Simulation summary

formula  symmetry  method  volume [Å³/atom]
Ag2FeSnSe4  Pmn21  r2SCAN+rVV10  25.9
AlSiSe3  P-31m  r2SCAN+rVV10  22.8